{"compound": "Mg-decorated Σ3(112)/[1-10] STGB in fcc-Rh", "system": "replacing Rh, 2.83 solute atoms per nm²", "method": "r²SCAN", "shortest Mg-Rh distance [Å]": 2.62, "Bader charge of the Mg solute [e]": 1.62, "expansion normal to the boundary, relative to the clean one [Å]": 0.05}